Within r²SCAN, MgRu2Sn (P4/mmm) is found to have a Mg-site V_zz of -0.47 ×10²¹ V/m², a (V_xx − V_yy)/V_zz at the Mg site of 0.00, an absolute value of eQV_zz/h at the magnesium nucleus of 2.24 MHz, a max. NQR freq. (Mg) of 0.673 MHz, a Ru-site V_zz of -1.07 ×10²¹ V/m² and a (V_xx − V_yy)/V_zz at the Ru site of 0.36.
Within r²SCAN, CaTi4N6 (Cmcm) is found to have a Ca-site V_zz of 2.44 ×10²¹ V/m², a (V_xx − V_yy)/V_zz at the Ca site of 0.92, an absolute value of eQV_zz/h at the calcium nucleus of 2.40 MHz and a max. NQR freq. (Ca) of 0.468 MHz.
Within r²SCAN, MgRh2As (P4/mmm) is found to have a Mg-site V_zz of -1.95 ×10²¹ V/m², a (V_xx − V_yy)/V_zz at the Mg site of 0.00, an absolute value of eQV_zz/h at the magnesium nucleus of 9.36 MHz, a max. NQR freq. (Mg) of 2.81 MHz, a Rh-site V_zz of -6.20 ×10²¹ V/m² and a (V_xx − V_yy)/V_zz at the Rh site of 0.53.
Within r²SCAN, LiCu3TiS4 (P-43m) is found to have a Li-site V_zz of 0.00 ×10²¹ V/m², a Cu-site V_zz of -1.17 ×10²¹ V/m², a (V_xx − V_yy)/V_zz at the Cu site of 0.00, an absolute value of eQV_zz/h at the copper nucleus of 6.24 MHz, a max. NQR freq. (Cu) of 3.12 MHz and a Ti-site V_zz of 0.00 ×10²¹ V/m².
Within r2SCAN+rVV10, BiSbS3 (C2/m) is found to have a Bi-site V_zz of 17.5 ×10²¹ V/m², a (V_xx − V_yy)/V_zz at the Bi site of 0.34, an absolute value of eQV_zz/h at the bismuth nucleus of 179 MHz, a max. NQR freq. (Bi) of 29.5 MHz, a Sb-site V_zz of -15.5 ×10²¹ V/m² and a (V_xx − V_yy)/V_zz at the Sb site of 0.16.
Within r2SCAN+U, MgFe3(P2O7)2 (P21/c) is found to have a Mg-site V_zz of 1.29 ×10²¹ V/m², a (V_xx − V_yy)/V_zz at the Mg site of 0.87, an absolute value of eQV_zz/h at the magnesium nucleus of 6.19 MHz and a max. NQR freq. (Mg) of 1.67 MHz.
Within r2SCAN+rVV10, C26H20Mn2N4O12P2 (P-1) is found to have a Mn-site V_zz of 1.74 ×10²¹ V/m², a (V_xx − V_yy)/V_zz at the Mn site of 0.50, an absolute value of eQV_zz/h at the manganese nucleus of 13.9 MHz, a max. NQR freq. (Mn) of 3.98 MHz, a P-site V_zz of -3.48 ×10²¹ V/m² and a (V_xx − V_yy)/V_zz at the P site of 0.70.
Within r²SCAN, PtCu6Zn (P4/mmm) is found to have a Zn-site V_zz of -1.73 ×10²¹ V/m², a (V_xx − V_yy)/V_zz at the Zn site of 0.00, an absolute value of eQV_zz/h at the zinc nucleus of 5.09 MHz and a max. NQR freq. (Zn) of 1.53 MHz.
CoBr2·2H2O (C2/m) was studied in r2SCAN+U+rVV10, where its Co-site V_zz equals -11.8 ×10²¹ V/m², its (V_xx − V_yy)/V_zz at the Co site equals 0.40, its absolute value of eQV_zz/h at the cobalt nucleus equals 119 MHz, its max. NQR freq. (Co) equals 25.2 MHz, its O-site V_zz equals -16.1 ×10²¹ V/m² and its (V_xx − V_yy)/V_zz at the O site equals 0.56.
α-quartz GeO2 (P3121) was studied in r²SCAN, where its Ge-site V_zz equals -1.68 ×10²¹ V/m², its (V_xx − V_yy)/V_zz at the Ge site equals 0.59, its absolute value of eQV_zz/h at the germanium nucleus equals 7.97 MHz, its max. NQR freq. (Ge) equals 1.29 MHz, its O-site V_zz equals 12.4 ×10²¹ V/m² and its (V_xx − V_yy)/V_zz at the O site equals 0.58.
La2RhZn6 (P-3m1) was studied in r²SCAN, where its La-site V_zz equals 0.75 ×10²¹ V/m², its (V_xx − V_yy)/V_zz at the La site equals 0.00, its absolute value of eQV_zz/h at the lanthanum nucleus equals 3.73 MHz, its max. NQR freq. (La) equals 0.800 MHz, its Rh-site V_zz equals 2.77 ×10²¹ V/m² and its (V_xx − V_yy)/V_zz at the Rh site equals 0.00.
Within r²SCAN, BaCrOsO6 (P312) is found to have a Ba-site V_zz of -5.21 ×10²¹ V/m², a (V_xx − V_yy)/V_zz at the Ba site of 0.00, an absolute value of eQV_zz/h at the barium nucleus of 29.7 MHz, a max. NQR freq. (Ba) of 14.9 MHz, a Cr-site V_zz of -1.85 ×10²¹ V/m² and a (V_xx − V_yy)/V_zz at the Cr site of 0.00.
Within r²SCAN, HfCr3Ge2 (P6_3/mmc) is found to have a Hf-site V_zz of -12.2 ×10²¹ V/m², a (V_xx − V_yy)/V_zz at the Hf site of 0.00, an absolute value of eQV_zz/h at the hafnium nucleus of 997 MHz, a max. NQR freq. (Hf) of 214 MHz, a Ge-site V_zz of 4.96 ×10²¹ V/m² and a (V_xx − V_yy)/V_zz at the Ge site of 0.00.
RhI2Br (C2/m) was studied in r2SCAN+rVV10, where its Br-site V_zz equals -38.1 ×10²¹ V/m², its (V_xx − V_yy)/V_zz at the Br site equals 0.30, its absolute value of eQV_zz/h at the bromine nucleus equals 284 MHz and its max. NQR freq. (Br) equals 144 MHz.
RuBiAsO (P4/nmm) was studied in r²SCAN, where its Ru-site V_zz equals 6.63 ×10²¹ V/m², its (V_xx − V_yy)/V_zz at the Ru site equals 0.00, its absolute value of eQV_zz/h at the ruthenium nucleus equals 73.7 MHz, its max. NQR freq. (Ru) equals 22.1 MHz, its Bi-site V_zz equals -9.81 ×10²¹ V/m² and its (V_xx − V_yy)/V_zz at the Bi site equals 0.00.
Within r²SCAN, marcasite-type osmium ditelluride is found to have a Te-site V_zz of 29.6 ×10²¹ V/m² and a (V_xx − V_yy)/V_zz at the Te site of 0.38.